DFT results

1. orthorhombic hafnium oxide (Pca21, no. 29), defect pair of an Al atom occupying a Hf lattice site and a N atom occupying an O lattice site, charge +3, spin 1/2, on the O site with 3 Hf at a mean 2.10 Å, about C1 symmetry, nucleus: Hf with 7 O at 2.06 to 2.29 Å, 3.08 Å from the atom with the most spin: hybrid DFT (HSE06) (remark: the electron may be partly the host's own; the isotropic part lacks core polarization) ¹⁷⁷Hf isotropic hyperfine parameter a_iso 20.4 MHz, ¹⁷⁷Hf dipolar HFC A_dip (A∥ = A_iso + 2A_dip) 2.83 MHz